First-principles data

Task: estimate the rev-vdW-DF2 result for tBuOH adsorbed on bare Ir(111) (coverage 0.98 per nm², intact).
Answer: shortest bond from adsorbate O to surface Ir 2.27 Å